Calculated properties

[PET-OMat-S+D3(BJ) (machine-learned potential)] rhombohedral Cd2PI (R3m): elastic stiffness c44 = 2.04 GPa
[r2SCAN+D4] cubic ordered RbBr0.75Cl0.25 (Im-3m): elastic stiffness c44 = 8.57 GPa, Poisson's ratio (Hill) = 0.252, longitudinal sound velocity vl (polycrystalline) = 2.958 km s⁻¹, speed of sound (shear waves, polycrystal) = 1.704 km s⁻¹, θD from the mean sound velocity = 174.6 K